DFT results

Compound, Space group, System, Theory, Remark, Formation enthalpy [eV]
Ca3Mg2Cu2P4, P-3m1, "neutral Cu-on-P antisite (7-fold site), 33-atom cell, from the pure elements", r²SCAN, -, 4.51
Cu2Au10Ca, #2, "neutral Au-site vacancy (12-fold site), 26-atom simulation cell, with respect to the elemental phases", PET-MAD-S 1.6 (machine-learned potential), -, 0.78
Fe2YBa3O9, #164, "neutral Ba self-interstitial, 30-atom simulation cell, with respect to the elemental phases", vdW-DF-cx, doubtful: it includes the strain energy of another functional's geometry, 4.42
Al3NiPt, #156, "neutral Al-site vacancy (site 1 of 9), 45-atom simulation cell, with respect to the elemental phases", GGA-PBEsol, -, 3.36
Ir2Ca3B, #15, "neutral Ca-site vacancy (3-fold site), 24-atom simulation cell, with respect to the elemental phases", r2SCAN+SOC, doubtful: it includes the strain energy of another functional's geometry, 2.24
Hf4ZrCN4, I4mm, "neutral C vacancy, 50-atom cell, from the pure elements", GGA-PBEsol, -, 1.72
ordered ZrI0.5Br2.5, #38, "neutral I-site vacancy, 32-atom simulation cell, with respect to the elemental phases", PET-OMat-S+D3(BJ) (machine-learned potential), -, 3.26
GaMg3Ca2, #166, "neutral Ga-on-Mg antisite, 24-atom simulation cell, with respect to the elemental phases", GGA-PBEsol, -, -0.65
ordered Ca4Sb2.5P0.5, #82, "neutral Sb-site vacancy (site 2 of 2), 28-atom simulation cell, with respect to the elemental phases", PET-MAD-S 1.6 (machine-learned potential), -, 0.75
AuRh4Ti3, #166, "neutral Au-on-Rh antisite (11-fold site), 32-atom simulation cell, with respect to the elemental phases", HSE06, doubtful: it includes the strain energy of another functional's geometry, 1.82
LuSBr, Pmmn, "neutral H interstitial, 24-atom cell, from the pure elements", GGA-PBEsol, doubtful: it includes the strain energy of another functional's geometry, 1.89
Ti2Ca2BaH14, #139, "neutral H-site vacancy (2-fold site), 38-atom simulation cell, with respect to the elemental phases", HSE06, -, 0.58